KPrO2(0001) (R-3m)/V2O5(001) (P2_1/m) interface
functional: r2SCAN+rVV10 with HSE06 band edges
remark: 4f levels left out
valence band offset (film relative to the substrate): 1.84 eV
conduction band offset (film relative to the substrate): 4.03 eV

R-3m KHoS2(0001) on F-43m ZnSe(111)A, fit 2
functional: r2SCAN+rVV10 with HSE06 band edges
remark: 4f levels left out
valence band offset (film relative to the substrate): 1.49 eV
conduction band offset (film relative to the substrate): 2.33 eV

Fm-3m BaSe(100) on I-4 Cu2ZnSnS4(001), fit 2
functional: r2SCAN+rVV10 with HSE06 band edges
valence band offset (film relative to the substrate): -0.960 eV
conduction band offset (film relative to the substrate): 0.378 eV

GaN(11-20) (P6_3mc)/BN(110) (F-43m) interface
functional: r2SCAN+rVV10 with HSE06 band edges
valence band offset (film relative to the substrate): 0.738 eV
conduction band offset (film relative to the substrate): -1.85 eV

Pnma Sb2Se3(100) on I-42d MgSiAs2(101)
functional: r2SCAN+rVV10 with HSE06 band edges
valence band offset (film relative to the substrate): -0.594 eV
conduction band offset (film relative to the substrate): -1.01 eV

BaCu4S3(010) (Cmcm)/InSe(0001) (R3m) interface
functional: r2SCAN+rVV10 with HSE06 band edges
valence band offset (film relative to the substrate): 1.05 eV
conduction band offset (film relative to the substrate): 0.793 eV

ZnSiO3(110) (C2/c)/ZnO(10-10) (P6_3mc) interface
functional: r2SCAN+rVV10 with HSE06 band edges
valence band offset (film relative to the substrate): -1.64 eV
conduction band offset (film relative to the substrate): 1.39 eV

CaO2H2(0001) (P-3m1)/SrMg2Bi2(0001) (P-3m1) interface
functional: r2SCAN+rVV10 with HSE06 band edges
valence band offset (film relative to the substrate): -4.99 eV
conduction band offset (film relative to the substrate): 0.587 eV

Ba2HfS4(001) (I4/mmm)/SrS(100) (Fm-3m) interface
functional: r2SCAN+rVV10 with HSE06 band edges
valence band offset (film relative to the substrate): 0.521 eV
conduction band offset (film relative to the substrate): -1.27 eV

Sr2TiO4(001) (I4/mmm)/BaTiO3(100) (P4mm) interface
functional: r2SCAN+rVV10 with HSE06 band edges
valence band offset (film relative to the substrate): -0.325 eV
conduction band offset (film relative to the substrate): -0.0747 eV

Ge(110) (Fd-3m)/Sb2S3(100) (Pnma) interface
functional: r2SCAN+rVV10 with HSE06 band edges
valence band offset (film relative to the substrate): 1.62 eV
conduction band offset (film relative to the substrate): 0.510 eV

BaGeO3(001) (P2_12_12_1)/MoS2(0001) (P6_3/mmc) interface
functional: r2SCAN+rVV10 with HSE06 band edges
valence band offset (film relative to the substrate): -1.39 eV
conduction band offset (film relative to the substrate): 2.67 eV